[DD-PBE0 on HSE06 geometries] HfZrO4 (Pc), La on Hf's site next to La on Zr's site, polar orthorhombic phase, Hf and Zr in alternate (001) planes, charge -1, spin 1/2, about C1 symmetry, nucleus: La with 8 O at 2.21 to 3.02 Å, part of the defect, 4.71 Å from the atom with the most spin (remark: this charge is never the stable one; the defect's images may have set the spin's place): net spin on the atom (in its Voronoi cell) = 0.009 electrons
[DFT-LDA] LaLuO3 with the perovskite structure, (111) film biaxially strained by +2%, P21/c structure, pseudo-cubic cell with a ≤ b ≤ c, single domain, clamped at constant strain, 0 K (remark: not checked against measurements): permittivity between fields of ±1 MV/cm (normal to the film) = 31.1, polarization induced by 1 MV/cm (normal to the film) = 2.66 μC/cm², energy density stored at 1 MV/cm (normal to the film) = 1.33 J/cm³